hydrogenated amorphous silicon carbide (SiC:H) with 42% H (modelled as Si40C44H60), reaction Si-Si + H2 → Si-H + H-Si of one molecule with one Si-Si bond, at one 2.4 Å bond picked as typical, with the attacked Si bonded to 3 C and 1 Si, and the leaving Si to 1 H, 1 C and 2 Si at angles of 106°, 107° and 115° to the bond, with the molecule beside it, before it reacts
functional: r2SCAN+rVV10
remark: the glass is a bond-switching model
net Bader charge of the silicon atom under attack: 2.21 e
QTAIM charge of the leaving Si atom: 1.09 e
Bader charge on the attacking H atom of the molecule: 0.00 e
atoms-in-molecules (AIM) net charge of the transferred hydrogen: -0.01 e

Si36N22C28H54 model of a-SiCN:H at 39 at% H, reaction Si-CH3 + NH3 → Si-NH2 + CH4 of one molecule with one Si-CH3 bond, transition state of attack on Si (linked to 1 N, 3 C) with C leaving (linked to 3 H, 1 Si, at 105°/113°/116° to the bond), for one representative linkage of 1.87 Å
functional: r2SCAN+rVV10
remark: the glass is a bond-switching model
net Bader charge of the silicon atom under attack: 2.88 e
QTAIM charge of the leaving C atom: -0.44 e
AIM charge on the nitrogen atom from the reactant molecule: -1.58 e
atoms-in-molecules (AIM) net charge of the transferred hydrogen: 0.50 e

amorphous porous organosilicate (SiCOH) with a 2:3 molar ratio of methyl groups to silicon (Si27C18O45H54 structural model), reaction Si-O + HCl → Si-Cl + H-O of one molecule with one Si-O bond, one 1.63 Å bond in a 144° Si–O–Si bridge, selected for low TS energy, attack at the Si center bearing 3 O and 1 C, leaving O shared by 2 Si, evaluated with the still intact molecule next to the bond
functional: r2SCAN+rVV10
remark: the glass is a bond-switching model
net Bader charge of the silicon atom under attack: 3.16 e
QTAIM charge of the leaving O atom: -1.65 e
AIM charge on the chlorine atom from the reactant molecule: -0.40 e
atoms-in-molecules (AIM) net charge of the transferred hydrogen: 0.38 e